{"compound": "strontium yttrium selenide SrY4Se5", "space_group": "R-3m, No. 166", "method": "r²SCAN+rVV10", "elastic shear modulus [GPa]": 36.6, "Young's modulus [GPa]": 94.7, "Poisson's coefficient ν": 0.29, "density ρ [g cm⁻³]": 5.63, "inverse volume compressibility [GPa]": 76.0, "universal anisotropy index A^U": 3.3}
{"compound": "La2Ir4Sb3As", "space_group": "P-4m2, No. 115", "system": "121Sb Mössbauer parameters", "method": "r2SCAN", "average isomer shift relative to InSb [mm/s]": 2.44}
{"compound": "MnRuRhAl", "space_group": "F-43m", "method": "r2SCAN", "reflectivity (450 nm) [%]": 49, "reflectivity (550 nm) [%]": 53, "reflectivity (633 nm) [%]": 56, "reflectivity (650 nm) [%]": 57}
{"compound": "Mo-Al compound MoAl", "space_group": "P4/nmm, No. 129", "method": "r2SCAN", "reflectivity (450 nm) [%]": 56, "reflectivity (550 nm) [%]": 48, "reflectivity (633 nm) [%]": 44, "reflectivity (650 nm) [%]": 44}
{"compound": "Nb-Ru-Zn compound Nb2Ru3Zn2", "space_group": "C2/m, No. 12", "method": "r2SCAN", "mean Bader effective charge Q_B of Nb [e]": 1.26, "mean Bader effective charge Q_B of Ru [e]": -0.86, "mean Bader effective charge Q_B of Zn [e]": 0.02}
{"compound": "Fe-Pt-Zn compound FePt6Zn", "space_group": "P4/mmm, No. 123", "method": "r2SCAN", "Fe local moment [μB]": 3.56}
{"compound": "lutetium molybdenum oxide Lu2MoO6", "space_group": "C2/c, No. 15", "method": "r2SCAN", "electron effective mass at 2° from the c axis [m₀]": 3.1}
{"compound": "Pt7CuBi2Sb2", "space_group": "I4/mmm", "method": "r2SCAN", "resistivity × MFP, worst axis [×10⁻¹⁶ Ω m²]": 26.7}